* coincidence interface of Ir(111) with N-terminated TiN(111), coincidence-site match of 16:13 surface cells, θ = 13.9°, TiN strain 0.8%, 0.8%: RPBE (remark: not checked against measurements; an idealized interface) W_sep, cleavage plane in Ir behind its interfacial layer 3.91 J/m²
* the coincidence interface of Ir(111) with Ta-terminated WC-type TaN(0001), matched at 16:13 surface cells, rotated by 13.9°, TaN strained by 2.7% and 2.7%: r2SCAN+rVV10 (remark: not checked against measurements; an idealized interface) W_sep, cleavage plane in Ir behind its interfacial layer 4.63 J/m²
* the coincidence interface of Ir(111) with N-terminated wurtzite AlN(000-1), matched at 4:3 surface cells, rotated by 30°, AlN strained by 1% and 1%: r2SCAN+rVV10 (remark: not checked against measurements; an idealized interface) W_sep, cleavage plane in Ir behind its interfacial layer 5.78 J/m²